AlN, osmium-on-aluminum substitution (Os_Al), charge -1, spin 1, about C3v symmetry, nucleus: Al with 4 N at 1.87 to 1.93 Å, 3.27 Å from the atom with the most spin, mean of 3 alike
functional: PBEsol on HSE06 geometries
quadrupole coupling eQVzz/h of ²⁷Al: 4.67 MHz
net spin on the atom (in its Voronoi cell): 0.004 electrons

alpha-Al2O3, rhodium-on-aluminum substitution (Rh_Al), charge -3, spin 1/2, about C1 symmetry, nucleus: Al with 3 O at 1.78 Å, 2.29 Å from the atom with the most spin
functional: HSE06 hybrid DFT
remark: this charge is never the stable one
quadrupole coupling eQVzz/h of ²⁷Al: 5.98 MHz
field-gradient asymmetry η: 0.20
net spin on the atom (in its Voronoi cell): -0.026 electrons
net s spin on the atom (in its PAW sphere): -0.006 electrons
net p spin on the atom (in its PAW sphere): -0.007 electrons
net d spin on the atom (in its PAW sphere): -0.003 electrons

HfZrO4 (No. 7), aluminum-titanium pair (Al_Zr–Ti_Hf), polar orthorhombic phase, Hf and Zr in alternate (001) planes, charge -2, spin 1/2, about C1 symmetry, nucleus: Al with 6 O at 1.91 to 2.12 Å, part of the defect, 4.11 Å from the atom with the most spin
functional: PBEsol on HSE06 geometries
quadrupole coupling eQVzz/h of ²⁷Al: -4.12 MHz
net spin on the atom (in its Voronoi cell): 0.000 electrons

low quartz (SiO2), aluminum-sodium pair (Al_Si–Na_i), charge -1, spin 1/2, about C1 symmetry, nucleus: Al with 4 O at 1.71 to 1.78 Å, part of the defect, 3.24 Å from the atom with the most spin
functional: PBEsol on HSE06 geometries
remark: this charge is never the stable one
quadrupole coupling eQVzz/h of ²⁷Al: 6.50 MHz
net spin on the atom (in its Voronoi cell): 0.002 electrons